Simulation summary

We ran r2SCAN+rVV10 on TcClF$_{3}$ (space group P$\bar{4}$2$_{1}$m) and found that its net magnetic moment is 0.00 μB/atom.

We ran r2SCAN+U on BaGe$_{2}$VO$_{6}$ (space group C2/c) and found that its largest atomic moment is 2.26 μB, its magnetisation is 0.00 T and its lead of parallel spins over the best other order is -10 meV per magnetic atom.